Calculated properties

gaseous Fe(dmp)3 (dmp: 3-dimethylaminopropyl) was studied in PBE0-D3(BJ) (remark: a ground state's spin is unsure), where its energy of the sextet relative to the quartet equals 36.4 kJ/mol and its energy of the doublet relative to the quartet equals 75.4 kJ/mol.

Within r2SCAN+rVV10//rev-vdW-DF2, the surface reaction CH$_3$CH(CH$_3$)O_ads → CH$_3$C(CH$_3$)O_ads + H_ads on TiN(100), N/Ti termination (remark: not checked against measurements) is found to have a reaction energy with each species adsorbed separately of 1.14 eV.

regular O atom near the a-Al$_2$O$_3$/a-InGa$_3$Zn$_2$O$_8$ interface (5.2 Å into the amorphous Al2O3 from interface 1, total charge +1, reaction: O-H → H on another O, sought towards the channel's middle) was studied in HISS + transition-state theory with a kT/h prefactor (remark: one path at one site in one model; not checked against measurements), where its zero-point-corrected log10 of the reverse reaction rate in s⁻¹ at 125 °C equals 0.3 and its zero-point-corrected log10 of the reverse reaction rate in s⁻¹ at 400 °C equals 5.7.

Within CCSD(T)//ωB97X-D3(BJ), the process AlH(NCO)(g) + e⁻ → Al(NCO)(g) + H⁺(g) + 2e⁻ (remark: not checked against measurements) is found to have a thermochemical threshold at 0 K of 15.15 eV.

Within rev-vdW-DF2, CH3CH(CH2)NC(CH3)NCH(CH3)CH3 adsorbed on Al/Ni-terminated NiAl(110) (remark: this method missed its lab check) is found to have an E$_{form}$ (ref. CH$_4$(g), NH$_3$(g), H$_2$(g)) of 6.12 eV.

The reaction Ge (second layer) + Si (top layer) → Ge (top layer) + Si (second layer) (direct exchange between the top two layers; the two bonded atoms swap places directly, with no adatom or vacancy to help) on clean Si(001)-2×1 (2.36 nm² cell) was studied in rev-vdW-DF2//r2SCAN+rVV10 (remark: not checked against measurements; a bare dimer is flat rather than buckled in some state), where its energy change of the reaction equals -0.20 eV and its ΔE$_{rxn}$, product at the best site found equals -0.38 eV.

Fe on Al's site in alpha-AlF3 in R-3c was studied in hybrid DFT (HSE06) (remark: less sure for a partly filled d or f shell; the host's gap may be too narrow; this method missed its lab check), where its (-1/0) acceptor level above the valence band equals 6.52 eV and its (-1/0) acceptor level below the conduction band equals 4.02 eV.

a single gas-phase pair of neutral Co and Pt atoms (state: lowest found, energy reference: free atoms) was studied in scalar-relativistic Hartree-Fock (remark: not checked against measurements; lacks spin-orbit coupling, which matters here), where its energy relative to the separated atoms at R = 1 Å equals 152.7 eV, its energy relative to the separated atoms at R = 1.1 Å equals 96.05 eV, its energy relative to the separated atoms at R = 1.2 Å equals 61.82 eV, its energy relative to the separated atoms at R = 1.3 Å equals 40.34 eV, its energy relative to the separated atoms at R = 1.4 Å equals 26.91 eV and its energy relative to the separated atoms at R = 1.5 Å equals 17.49 eV.

Within LC-ωPBE-D3(BJ)/SMD//B3LYP-D4, Ge-Ge bond cleavage by F⁻ in the germanium cluster model GeF$_3$-GeH$_3$ in water (3 added explicit waters, c(etchant) = 1 mol/L, along the associative path) (remark: this method missed its lab check; in ωB97M-V/SMD it lies below a neighboring minimum, so is no barrier from that side) is found to have a fourth transition-state free energy with respect to infinitely separated reactants (2 hydrogen transfers, 25 °C) of 132.1 kJ/mol.

Sc on the Al site ($\mathrm{Sc_{Al}}$) in cubic Al$_3$Sc (scandium trialuminide) in Pm$\bar{3}$m was studied in PBEsol + dilute-defect thermodynamics with r2SCAN vibrations (remark: not checked against measurements), where its log10 of the equilibrium defect site fraction (per lattice site) at 400 °C, on-stoichiometry equals -11.1, its base-10 logarithm of the equilibrium number of defects per lattice site at 400 °C in off-stoichiometric material with 0.2 at.% excess aluminum equals -20.3 and its base-10 logarithm of the equilibrium number of defects per lattice site at 400 °C in off-stoichiometric material with 0.2 at.% excess scandium equals -2.7.

A Cl atom (in Cl4Si2; bonded to Si; Cl-Si 2.03 Å; one of 2 alike) of reacted Si2Cl6 (split into Cl4Si2 (on O and Zr) and 2 × Cl (on Zr)) on clean ($\bar{1}$11)-oriented monoclinic ZrO$_2$ surface (coverage 0.75 × 10¹⁴ cm⁻²) was studied in PBEsol ΔSCF on r2SCAN+rVV10 geometries (remark: its lab check passed, but had no case like this; other products may be lower), where its Cl 2p3/2 XPS binding energy referred to the vacuum level of the surface before adsorption and calibrated to a single measured peak equals 205.38 eV.

Within r2SCAN-D4//ωB97X-D3(BJ), the gas-phase dissociative electron attachment e⁻ + RuMeF2 → RuMeF + F⁻ (remark: not checked against measurements) is found to have a thermochemical threshold at 0 K of 1.66 eV.

gadolinium-doped HfO$_2$ in the polar Pca2_1 phase, Gd on 12.5% of cation sites with compensating V_O on 3.12% of O sites (cell relaxed to zero stress, single Hf$_{28}$Gd$_4$O$_{62}$ SQS, all units switched together via the tetragonal structure) was studied in HSE06 on r2SCAN+rVV10 geometries (remark: 4f levels left out), where its calculated VBM–CBM gap (at the transition state) equals 5.56 eV.

An O atom (bonded to 1 Ga and 3 Zn; 3.26 Å from the defect) at an O vacancy holding two H (charge +2; as one H on metal and a hydroxyl; the missing O was bonded to 2 Ga and 1 Zn; nearest metals Ga at 1.8 Å, Ga at 1.9 Å, Zn at 2.3 Å, Zn at 2.7 Å and Zn at 3.6 Å) in amorphous Ga-Zn oxide (Ga:Zn = 1:2) was studied in DFT (r2SCAN) (remark: not checked against measurements; a learned potential made the glass; without the cell's charged background, about 0.2 eV higher per unit of positive charge; with the core hole its sign may differ), where its ΔE$_B$(O 1s, initial state) with respect to the pristine-film O average equals 0.65 eV and its initial-state O 1s core-level shift (CLS) from the same atom's binding energy in the pristine structure equals 0.24 eV.

the reaction SiClI* → SiI* + Cl* on Co/Si-terminated CoSi(100) was studied in harmonic transition-state theory on r2SCAN+rVV10//rev-vdW-DF2 (remark: the same calculation in rev-vdW-DF2 missed its lab check on barriers; the slab's lower magnetic state isn't used), where its log10 of the forward rate coefficient in s⁻¹ at 200 °C equals 9.4, its log10 of the forward rate coefficient in s⁻¹ at 300 °C equals 10.0, its log10 of the forward rate coefficient in s⁻¹ at 400 °C equals 10.3 and its log10(k$_{rev}$/s⁻¹) at 300 °C, per site at unit coverages equals 9.4.

An O atom (bonded to 1 Ga and 2 Zn at 1.84 to 1.93 Å) (the lower in coupling of 2 such) in amorphous In-Ga-Zn oxide (In:Ga:Zn = 1:1:2) (defect-free, quenched sample 5) was studied in HSE06 on r2SCAN geometries (remark: such values missed their lab check; a learned potential made the glass), where its oxygen-17 quadrupolar coupling C_Q equals 4.44 MHz.

Within RPBE-D3//r2SCAN+rVV10, AlMe3 adsorbed on Si(111), with one OH on each top Si atom (molecularly adsorbed at 0.87 per nm²) (remark: not checked against measurements; an idealized termination) is found to have an adsorption energy relative to half a TMA dimer in the gas phase of -0.48 eV.

Within r2SCAN + harmonic transition-state theory, a regular Si-O bond near the interface of SiO2 on Si0.75Ge0.25(001) strained to Si (0.6 Å into the Si0.75Ge0.25 from interface 1, total charge 0, reaction: Si-O + H2O → Si-OH + H-O) (remark: one path at one site in one model; the products have a lower arrangement; only H's modes are counted; no tunnelling; not checked against measurements) is found to have a reverse H/D kinetic isotope effect at 125 °C of 3.3 and a reverse H/D kinetic isotope effect at 400 °C of 2.2.

Within ωB97M-V/C-PCM//B3LYP-D4, the aqueous cleavage of the Si-O bond of Si(CH3)3-OSi(OH)3 (a cluster model of a silylated oxide or low-k film) by water (helped by NH4⁺) (3 more waters included explicitly, 1 mol dm⁻³ etchant, proceeds directly with no adduct) (remark: this method missed its lab check; the change with temperature is unreliable) is found to have a lg(k/s⁻¹) per bond from Eyring theory at 80 °C and c(etchant) = 1 mol/L of -9.1.

An In atom (bonded to 6 O; 3.93 Å from the defect) at interstitial H (charge +1; as a hydroxyl; nearest metals Zn at 2.4 Å, Zn at 2.5 Å, In at 2.6 Å, In at 2.7 Å and In at 2.9 Å) in amorphous In-Zn-O with In:Zn = 2:1 was studied in LAK on r2SCAN geometries (remark: such values missed their lab check, which had only other elements; a learned potential made the glass), where its ¹¹⁵In NQCC (C_Q) equals -210 MHz.

Within ωB97M-V/SMD//B3LYP-D4, the first intermediate in the aqueous cleavage of the Si-N bond of Si(NHSiH3)(OH)2-NHSiH3 (a cluster model of silicon nitride) by HF with H3O⁺ (3 further explicit waters, etchant at 1 mol/L, its parts already together, associative path; at this point: adduct) is found to have a WBI of the Si–N bond to the leaving group of 0.78, an IAO atomic charge at the Si centre of 1.84 e, an IAO partial charge of the leaving nitrogen atom of -1.19 e and a Si-F Wiberg bond order (new bond) of 0.47.

Within hybrid DFT (HSE06), an O atom occupying a P lattice site ($\mathrm{O_{P}}$) in zinc-blende indium phosphide in F$\bar{4}$3m (charge 0, spin 1/2, about Td symmetry, nucleus: P with 4 In at 2.55 to 2.58 Å, 4.09 Å from the atom with the most spin, mean of 12 alike) is found to have a Voronoi spin population of the atom of 0.022 electrons, a l = 0 projected spin population in the atom's PAW sphere of 0.003 electrons, a l = 1 component of the spin population in the atom's PAW sphere of 0.009 electrons and a d-orbital spin population in the atom's PAW sphere of 0.001 electrons.

Within DFT-PBEsol, an As atom occupying a Ga lattice site ($\mathrm{As_{Ga}}$) in rhombohedral ZnInGaO$_4$ (indium gallium zinc oxide) in R3m (ordered host, defect in charge state +2) (remark: its small supercell probably lowers the symmetry) is found to have an on-site IFC of As (softest axis) of 28.5 eV/Å², a middle eigenvalue of the on-site force-constant matrix of As of 38.4 eV/Å² and a largest eigenvalue of the on-site force-constant matrix of As of 38.5 eV/Å².

Within DFT (r2SCAN), an O atom (bonded to 3 In; 2.66 Å from the defect) at an O vacancy (charge 0; the missing O was bonded to 1 In, 1 Ga and 1 Zn; nearest metals Ga at 1.5 Å, In at 1.7 Å, Zn at 2.3 Å, In at 3.2 Å and Zn at 3.4 Å) in amorphous In-Ga-Zn oxide (In:Ga:Zn = 4:2:3) (remark: such values missed their lab check; a learned potential made the glass) is found to have an oxygen-17 quadrupolar coupling C_Q of 4.58 MHz and a η$_Q$ of 0.64.

Within harmonic transition-state theory on RPBE//rev-vdW-DF2, the decomposition of surface-bound Al(CH$_3$)$_3$Cl to surface-bound Al(CH$_3$)$_2$Cl and CH$_3$ on aluminum-terminated Al$_3$Ti(110) (remark: an adsorbate has partly split) is found to have a log10(k$_{rev}$/s⁻¹) at 300 °C, per site at unit coverages of 5.5.

Within DFT (r2SCAN), O-for-N substitution at the (11$\bar{2}$1) twin interface in WC-type TaN (solute coverage of one atom per 0.66 nm²) (remark: not checked against measurements) is found to have a ΔE$_{seg}$ for the lowest-energy segregation site, bulk TaN substitutional reference (negative = attractive) of -0.60 eV.

gaseous CrS2 (name: chromium disulfide) was studied in PBE0-D3(BJ)//ωB97X-D3(BJ) (remark: not checked against measurements; the double hybrid and the other functionals disagree), where its E(neutral) − E(anion) with both at the neutral equilibrium geometry equals 3.01 eV and its adiabatic electron affinity E$_{ea}$ equals 3.30 eV.

the gas-phase reaction Hf(CH3O)(MeCp)2(CH3) + B(OH)(OSiH3)2 → Hf(OB(OSiH3)2)(MeCp)2(CH3) + CH3OH (second reactant: a molecular model of boron's hydroxyl; surface modeled: silica) was studied in transition-state theory with Eckart tunneling on ωB97M-V//ωB97X-D3(BJ) (remark: not checked against measurements; overstated, as the saddle lies below the reactants), where its log10 of the bimolecular rate constant in cm³/(molecule·s) at 100 °C (high-pressure limit) equals -16.7, its log10 of the bimolecular rate constant in cm³/(molecule·s) at 200 °C (high-pressure limit) equals -16.9, its log10 of the bimolecular rate constant in cm³/(molecule·s) at 300 °C (high-pressure limit) equals -17.0 and its log10 of the bimolecular rate constant in cm³/(molecule·s) at 400 °C (high-pressure limit) equals -17.1.

A Ru atom (in C8H10O2Ru; bonded to 6 C, and to W of the surface) of the adsorbed product of the step Ru(dmbd)(CO)3 → Ru(dmbd)(CO)2* + CO* (dmbd = 2,3-dimethylbutadiene) on bare W(110) (coverage 0.88 per nm²) was studied in PBEsol ΔSCF on r2SCAN+rVV10 geometries (remark: not checked against measurements; the product may have lower forms; less sure for a transition metal in a compound), where its core-level Ru 3d5/2 binding-energy shift (relative to Ru bonded to 7 C in gaseous Ru(dmbd)(CO)3, after adding the adsorbate-free surface's work function) equals -2.42 eV.

the aqueous conversion of [Ta(C2O4)(OH)4]⁻ (distorted octahedral, singlet, ligand bound by 2 carboxyl O) to [TaO(C2O4)(OH)2(H2O)]⁻ (octahedral, singlet, ligand bound by 2 carboxyl O) (balanced by liquid water; ligand, in any protonation state: oxalate) was studied in LC-ωPBE-D3(BJ)/SMD//B3LYP-D4 with no outer waters (remark: not checked against measurements), where its standard Gibbs free energy change at 25 °C equals 6.1 kJ/mol.

Within DD-r2SCAN, a H interstitial paired with an Al atom occupying a Ti lattice site ($\mathrm{H_{i}}$–$\mathrm{Al_{Ti}}$) in anatase titanium dioxide (most stable geometry for each charge state) (remark: not checked against measurements) is found to have a relaxation volume in charge state 0 of -1.9 Å³, a slope of the defect formation energy versus biaxial strain in the (001) plane (tensile positive) for charge state 0 of -3 meV/%, a strain sensitivity of the defect formation energy under [100] uniaxial tensile stress, signed minimum over orientations (q = 0) of -9 meV/% and a strain derivative of the defect formation energy for uniaxial stress along [100] (tensile strain positive), charge state 0, maximum over defect orientations of 6 meV/%.

An I atom occupying an As lattice site ($\mathrm{I_{As}}$) in zinc-blende gallium arsenide in F$\bar{4}$3m (charge state +2, free-carrier scattering neglected) was studied in PBEsol (partly with r2SCAN force constants) + T-matrix and Boltzmann transport (remark: the same calculation in r2SCAN missed its lab check on dopants that give free carriers; the defect's scattering is probably a little low), where its lattice thermal conductivity at 300 K for a defect concentration of 1 × 10¹⁷ cm⁻³ equals 35.9 W/m·K, its κ$_{lat}$(300 K) at a defect concentration of 1×10¹⁸ cm⁻³ equals 35.4 W/m·K, its phononic thermal conductivity at 300 K with 1 × 10¹⁹ defects per cubic centimetre equals 31.8 W/m·K, its phonon thermal conductivity at 300 K and a defect density of 1 × 10²⁰ cm⁻³ equals 20.1 W/m·K and its 300 K lattice thermal conductivity at a defect density of 1E21 cm-3 equals 8.47 W/m·K.